Simulation summary

β-gallia in C2/m, nearest-neighbor Zn(Ga)–Ti(Ga) pair, charge +1, spin 1/2, on the Ga site with 4 O at a mean 1.84 Å and the Ga site with 6 O at a mean 2.00 Å, about C1 symmetry, nucleus: Zn with 4 O at 1.90 to 1.99 Å, part of the defect, 1.99 Å from the atom with the most spin by hybrid DFT (HSE06) (remark: the isotropic part lacks core polarization) => isotropic part of the zinc-67 hyperfine coupling -10.5 MHz, axial hyperfine parameter b(⁶⁷Zn) (where A∥ = a + 2b) -1.16 MHz
cyclo[C(CHCH3)CHCHCHCH] adsorbed on Ni-terminated δ-Ni2Si(100) (axes b < a < c) precovered with 15.3 Si per nm², cell cross-section 1.05 nm^2 by r²SCAN+rVV10//rev-vdW-DF2 (remark: the same calculation in rev-vdW-DF2 missed its lab check on clean surfaces) => adsorbate binding energy (negative = attractive) -2.03 eV, adsorption energy difference from the bare surface (positive if weaker) 0.96 eV
Al(CH3CH(CH2)CH3)F* → AlF* + CH3CH(CH2)CH3* on the Al-terminated NiAl(100) surface by RPBE//rev-vdW-DF2 (remark: this method puts whole depositions too far uphill) => reaction energy relative to isolated adsorbed species, without coadsorbate interactions -0.36 eV
ordered Hf0.5Zr0.5O2 in Pc, nearest-neighbor W(Hf)–La(Hf) pair, polar orthorhombic phase, Hf and Zr in alternate (001) planes, charge -2, spin 3/2, about C1 symmetry, nucleus: Zr with 7 O at 2.08 to 2.22 Å, 3.43 Å from the atom with the most spin by r²SCAN on HSE06 geometries (remark: not checked against measurements; the sign means little, as η is near 1) => quadrupole interaction constant eQV_zz/h for zirconium-91 -19.5 MHz
wurtzite InN in P63mc, Pd on In's site by hybrid DFT (HSE06) (remark: this charge state isn't settled) => nearest-neighbour Pd–N distance, charge state +3 1.79 Å, displacement of Pd from the lattice site in charge state +3 0.59 Å, nearest-neighbour Pd–N distance, charge state 0 2.13 Å, displacement of Pd from the lattice site in charge state 0 0.01 Å
wurtzite AlN in P63mc, Ti on Al's site next to Zn on Al's site, charge +1, spin 1/2, about Cs symmetry, nucleus: Zn with 4 N at 1.95 to 2.21 Å, part of the defect, 2.21 Å from the atom with the most spin by hybrid DFT (HSE06) (remark: the isotropic part lacks core polarization) => ⁶⁷Zn HFC tensor eigenvalue of least magnitude -39.7 MHz, middle ⁶⁷Zn A-tensor principal value (ordered by magnitude) -63.7 MHz, largest-magnitude principal value of the ⁶⁷Zn hyperfine tensor -68.6 MHz
SnO2 in P42/mnm, rutile-type structure, in shear on (001) along [010], other stresses relaxed by DFT (r2SCAN) => d(Sn–O) of the most stretched bond at shear strain γ = 35.9% 2.203 Å
hydroxylated α-Al2O3(0001) (15.3 bridging OH/nm²), W atom (in Cl3HOW; bonded to O and 3 Cl, and to 3 O of the surface) of the adsorbed product of the step O-WCl4* + H2O → O-WCl3(OH)* + HCl (earlier: WCl5 binds at O-H and loses Cl as HCl), coverage 0.73 × 10¹⁴ cm⁻² by PBEsol ΔSCF on r²SCAN+rVV10 geometries (remark: not checked against measurements; the product may have lower forms; about the mean of a spin-split line; less sure for a transition metal in a compound) => W 4f7/2 XPS peak shift in binding energy, referenced to W with 6 bonded F neighbours in WF6 vapour -6.81 eV